Calculated properties

ordered Mg₀.₂₅Zn₀.₇₅O (space group Pm), neutral missing Zn atom (site 2 of 3), 32-atom cell, from the pure elements by PBE+D3(BJ) (remark: doubtful: it includes the strain energy of another functional's geometry) → formation energy E_f 5.8 eV
Hf2TaNbN4 (space group P3m1), neutral Ta-on-Nb antisite, 32-atom cell, from the pure elements by GGA-PBEsol → formation energy E_f 0.1 eV